Calculated properties

Task: estimate the r2SCAN meta-GGA result for an O atom (bonded to 3 Ga; 3.15 Å from the defect) at an O vacancy with two H 3.9 and 4.1 Å away (charge 0; as two H on metals; the missing O was bonded to 3 Ga; the metals nearest to the vacant site are Ga at 2.1 Å, Ga at 2.1 Å, Ga at 2.8 Å, Ga at 2.9 Å and Ga at 2.9 Å) in amorphous InGaO_x (In/Ga = 1/5) (remark: not checked against measurements; a learned potential made the glass; includes a lasting rearrangement of the glass; with the core hole its sign may differ).
Answer: initial-state O 1s core-level binding energy shift relative to the O average in the defect-free film -0.16 eV and initial-state oxygen 1s core-electron binding energy minus that of the same atom without the defect -0.27 eV

Task: estimate the r2SCAN meta-GGA result for the (Al_Ge–P_Ge) defect complex in α-quartz germania (charge 0, C1 symmetry, local vibrational mode: the highest of 12, mainly a stretch of O-P) (remark: its lab check passed, but had no case like this).
Answer: ν_harm 1181 cm-1 and harmonic vibrational frequency with ¹⁸O substituted for ¹⁶O at an O site 1.50 Å from the defect P atom 1143 cm-1